Calculated properties

According to PBEsol+D3(BJ), HInO₂ (100) (space group Pmn2₁, No. 31) (d_slab = 9.9 Å) has an electron affinity of 4.87 eV.
At the DFT (PBEsol) level, the (100) surface of ErTaO4 (space group I-4m2) (8.0 Å film) shows an electron affinity of 5.35 eV.
At the HSE06@PBE level, a neutral missing Se atom (3-fold site) in a sheet of Sb₂Se₂Te (35-atom simulation cell, biaxially strained in-plane by -1.5%) (remark: doubtful) shows an electron affinity of 4.32 eV.
At the PW91 level, ordered Ga₀.₅Al₀.₅P (010) (space group Pmc2₁, No. 26) (d_slab = 13.3 Å) shows an electron affinity of 3.84 eV.
According to DFT (PBEsol), t-lanthanum niobate (001) (d_slab = 5.9 Å) has an electron affinity of 2.61 eV.
At the HSE06@PBE level, a (110) film of barium telluride (approximately 10 Å thick, with Sr on the outermost Ba sites) shows an electron affinity of 2.42 eV.
At the DFT (r2SCAN) level, a neutral Te vacancy (next to 3 Ge and 3 Sb) in a sheet of GeSb2SeTe3 (28-atom cell) (remark: doubtful) shows an electron affinity of 5.50 eV.
According to revTPSS, a sheet of InGaSeTe (remark: doubtful) has an electron affinity of 4.48 eV.
At the PBE+D3 level, PbSnOF₂ (100) (space group Pmmn, No. 59) (d_slab = 8.0 Å) shows an electron affinity of 3.19 eV.
At the DFT (r2SCAN) level, Ge₂Sn (11-20) (space group P-3m1, No. 164) (hydrogen-terminated film, 6.3 Å thick) shows an electron affinity of 3.47 eV.
According to DFT (r2SCAN), a sheet of Sn₄TeS₃Se₄ (space group P3m1, No. 156) (1-layer-thick film) has an electron affinity of 5.25 eV.
At the DFT (PBE) level, the (010) facet of Y₂Sc₃N₅ (yttrium scandium nitride) (space group Immm, No. 71) (d_slab = 4.7 Å) shows an electron affinity of 2.52 eV.
At the r²SCAN+D3(BJ) level, a sheet of scandium chloride (space group R-3, No. 148) (3-layer stack) shows an electron affinity of 4.22 eV.
According to HSE06@PBE, lonsdaleite silicon (0001) (hydrogen-terminated film, 6.4 Å thick) has an electron affinity of 3.27 eV.
At the PBE0@PBE level, rock salt strontium sulfide (110) (space group Fm-3m, No. 225) (d_slab = 10.7 Å) shows an electron affinity of 1.48 eV.
According to PBE+D3(BJ), a sheet of BiSbSe₂Te (space group R3m, No. 160) (2-layer stack) has an electron affinity of 4.74 eV.